polar orthorhombic (Pca21) Hf0.75Zr0.25O2 with uncompensated vacancies on 6.25% of the O sites, stress-free, one quasi-random Hf24Zr8O60 cell, uniform polarization reversal with oxygen crossing the cation planes, through Pbcm by r2SCAN+rVV10 → V/N_cation at the transition state 31.91 Å3, computed electronic band gap (at the transition state) 1.51 eV
Ho-doped polar orthorhombic ZrO2 (Pca2₁) with Ho on 6.25% of cation sites and charge-compensating vacancies on 1.56% of O sites, zero stress, one Zr30Ho2O63 SQS supercell, coherent switching, oxygen moving across the cation planes, Pbcm pathway by r2SCAN+rVV10 (remark: 4f levels left out) → V/N_cation at the transition state 33.44 Å3, computed electronic band gap (at the transition state) 3.59 eV
Y-doped polar orthorhombic Hf0.75Zr0.25O2 (Pca2₁) with Y on 12.5% of cation sites and charge-compensating vacancies on 3.12% of O sites, zero stress, one Hf21Zr7Y4O62 SQS supercell, coherent switching, oxygen moving across the cation planes, Pbcm pathway by r2SCAN+rVV10 → V/N_cation at the transition state 33.53 Å3, computed electronic band gap (at the transition state) 3.69 eV
Mg-Zr co-doped wurtzite GaN with 16.7% Mg and 16.7% Zr on the cation sites, (0001)-oriented film at -2% biaxial strain, single Ga32Mg8Zr8N48 special quasirandom structure, lowest unconstrained polarization-switching path found for 48 formula units by r2SCAN+rVV10 → V/N_cation at the transition state 24.20 Å3, transition-state c/a ratio 1.672, computed electronic band gap (at the transition state) 2.06 eV
wurtzite AlN with Li on 4.17% of the cation sites and Hf on 8.33% of the cation sites, stress-free, one quasi-random Al42Hf4Li2N48 cell, uniform polarization reversal through the layered hexagonal structure by r2SCAN+rVV10 → V/N_cation at the transition state 20.38 Å3, transition-state c/a ratio 1.295, computed electronic band gap (at the transition state) 2.70 eV
aluminum and vanadium co-doped tetragonal-phase ZrO2 (P42/nmc), at 3.12% and 3.12% of cation sites, respectively, zero pressure, one Zr30AlVO64 SQS by r2SCAN+rVV10 → volume per cation 33.45 Å3
Pbca ZrO2 doped with 6.25% La on the cation sublattice, with 1.56% charge-compensating plus 3.12% uncompensated vacancies on the O sublattice, zero pressure, one Zr30La2O61 SQS by r2SCAN+rVV10 → volume per cation 34.10 Å3
Be-Si co-doped wurtzite AlN with 4.17% Be and 4.17% Si on the cation sites, σ = 0, Al44Be2Si2N48 SQS (one configuration), homogeneous P reversal, wurtzite → h-BN-like → inverted wurtzite by r2SCAN+rVV10 → V/N_cation at the transition state 19.21 Å3, transition-state c/a ratio 1.290, computed electronic band gap (at the transition state) 3.88 eV
Gd-doped polar orthorhombic HfO2 (Pca2₁) with Gd on 6.25% of cation sites and charge-compensating vacancies on 1.56% of O sites, (111)-oriented film at -3% epitaxial strain, biaxial, one Hf30Gd2O63 special quasirandom structure, uniform switching through the t-phase by r2SCAN+rVV10 (remark: 4f levels left out) → V/N_cation at the transition state 32.93 Å3, computed electronic band gap (at the transition state) 4.11 eV
antipolar orthorhombic (Pbca) ZrO2 with N on 3.12% of the anion sites and H on 3.12% of the anion sites, Zr32O60N2H2 supercell, cell shape and volume relaxed to zero stress by r2SCAN+rVV10 → volume per cation 33.75 Å3
wurtzite-structure AlN with 16.7% of its cation sites occupied by Fe, stress-free, single Al40Fe8N48 special quasirandom structure, lowest-barrier path found without constraints for polarization reversal in 48 formula units by r2SCAN+rVV10 (remark: an electronic state is unsure) → V/N_cation at the transition state 21.62 Å3, transition-state c/a ratio 1.615, computed electronic band gap (at the transition state) 0.77 eV
Mg-Hf co-doped wurtzite AlN with 16.7% Mg and 16.7% Hf on the cation sites, (0001)-oriented film at +3% biaxial strain, single Al32Mg8Hf8N48 special quasirandom structure, lowest unconstrained polarization-switching path found for 48 formula units by r2SCAN+rVV10 → V/N_cation at the transition state 23.08 Å3, transition-state c/a ratio 1.440, computed electronic band gap (at the transition state) 2.12 eV
P42/nmc tetragonal ZrO2, Al on 12.5% of cation sites, compensating O vacancies on 3.12% of O sites, coherent with the (001) plane of the polar phase at +2% biaxial strain, in its own most stable orientation, one SQS supercell (Zr28Al4O62) by r2SCAN+rVV10 (remark: the tetragonal cell is distorted, and is tetragonal only on average) → volume per cation 34.57 Å3, mean in-plane stress (tensile positive) 5.5 GPa
Y,Nb-codoped polar orthorhombic HfO2 (Pca2₁) with 6.25% Y and 6.25% Nb on the cation sites, (001)-oriented film at -2% epitaxial strain, biaxial, one Hf28Y2Nb2O64 special quasirandom structure, uniform switching through the t-phase by r2SCAN+rVV10 → V/N_cation at the transition state 32.45 Å3, computed electronic band gap (at the transition state) 3.67 eV
layered hexagonal (held flat) GaN with Li on 16.7% of the cation sites and Ta on 16.7% of the cation sites, stress-free, one quasi-random Ga32Li8Ta8N48 cell by r2SCAN+rVV10 → volume per cation 22.64 Å3, c/a axial ratio 1.351
Ca,W-codoped polar orthorhombic Hf0.5Zr0.5O2 (Pca2₁) with 3.12% Ca and 3.12% W on the cation sites, zero stress, one Hf15Zr15CaWO64 SQS supercell, coherent switching, oxygen moving across the cation planes, Pbcm pathway by r2SCAN+rVV10 → V/N_cation at the transition state 32.80 Å3, computed electronic band gap (at the transition state) 2.80 eV
Hf0.5Zr0.5O2 (orthorhombic, Pca21, polar) with 6.25% of the anions replaced by S, zero stress, one Hf16Zr16O60S4 SQS supercell, coherent switching, oxygen moving across the cation planes, Pbcm pathway by r2SCAN+rVV10 → V/N_cation at the transition state 34.24 Å3, computed electronic band gap (at the transition state) 3.13 eV
vacancy-compensated Si-doped Al0.75Sc0.25N in the layered hexagonal phase, kept flat, with 6.25% Si and 2.08% vacancies per cation site, in-plane cell vectors of the wurtzite phase's (0001) plane scaled by +1% biaxial strain, one special quasi-random Al32Sc12Si3N48 cell by r2SCAN+rVV10 → volume per cation 20.25 Å3, c/a axial ratio 1.369, mean in-plane stress (tensile positive) -19.0 GPa
La-doped polar orthorhombic ZrO2 (Pca2₁) with La on 6.25% of cation sites and charge-compensating vacancies on 1.56% of O sites, (111) film with ε_xx = ε_yy = -1% in the film plane, one Zr30La2O63 SQS supercell, homogeneous reversal, former spacer layers carrying the polarization afterwards and former polar layers acting as spacers by r2SCAN+rVV10 → V/N_cation at the transition state 34.29 Å3, computed electronic band gap (at the transition state) 3.99 eV
wurtzite AlN with Ca on 16.7% of the cation sites and Hf on 16.7% of the cation sites, (0001) film at +1% biaxial strain, one quasi-random Al32Ca8Hf8N48 cell, lowest unconstrained path found for polarization reversal in 48 formula units by r2SCAN+rVV10 → V/N_cation at the transition state 24.51 Å3, transition-state c/a ratio 1.532, computed electronic band gap (at the transition state) 2.59 eV
ZB AlN containing 8.33% lithium and 8.33% tantalum (cation basis), zero pressure, one Al40Li4Ta4N48 SQS by r2SCAN+rVV10 → volume per cation 21.55 Å3
Ca/Hf co-substituted Al0.75Sc0.25N in the layered hexagonal phase, kept flat, with cation-site fractions of 4.17% and 4.17%, respectively, zero pressure, one Al32Sc12Hf2Ca2N48 SQS by r2SCAN+rVV10 → volume per cation 22.11 Å3, c/a axial ratio 1.251
Sc,Mo-codoped polar orthorhombic HfO2 (Pca2₁) with 6.25% Sc and 3.12% Mo on the cation sites, zero stress, one Hf29Sc2MoO64 SQS supercell, coherent switching, oxygen moving across the cation planes, Pbcm pathway by r2SCAN+rVV10 → V/N_cation at the transition state 32.20 Å3, computed electronic band gap (at the transition state) 2.17 eV
NaCl-type ZnO with Co substituting 8.33% of the cations, zero pressure, one Zn44Co4O48 SQS by r2SCAN+rVV10 → volume per cation 19.22 Å3, net spin magnetic moment of the simulation cell, parallel initial spins 12 μB